HSE06 hybrid DFT predicts that an atomically thin sheet of lead iodide (PbI2) has a VBM depth below vacuum of 7.00 eV.
r2SCAN+rVV10 gives an atomically thin sheet of Ni2SSe3 (space group C2/m) (1-layer-thick film) a VBM depth below vacuum of 5.26 eV.
MS0 predicts that a sheet of AuI (space group C2/m) (2 layers) has a VBM depth below vacuum of 4.79 eV.
r2SCAN meta-GGA predicts that the (010) facet of sodium nickel oxide (NaNiO2) (space group P2_1/c) (film 6.0 angstroms in thickness) has a VBM depth below vacuum of 4.29 eV.
DFT-LDA predicts that the (100) facet of LaNaO4Ti (space group P4/nmm) (film 9.4 angstroms in thickness) has a VBM depth below vacuum of 5.09 eV.
rVV10 predicts that an atomically thin sheet of Br2LuS2Sc (space group Pmm2) (1-layer-thick film) (remark: doubtful) has a VBM depth below vacuum of 6.81 eV.
HSE06 hybrid DFT predicts that the (11-20) surface of InAl3As2Sb2 (space group P3m1) (6.4 Å film) has a VBM depth below vacuum of 5.44 eV.
DFT (PBEsol) gives the (11-20) surface of Sc2CS (space group P63/mmc) (6.8 Å film) a VBM depth below vacuum of 3.99 eV.